{"formula": "platinum tin silicide Pt2SnSi", "sg": "P2_1/m, No. 11", "case": "same cell size and shape as Pt2GaSi", "xc": "DFT-LDA", "DOS near E_F (about ±0.2 eV) [states/eV per atom]": 0.282}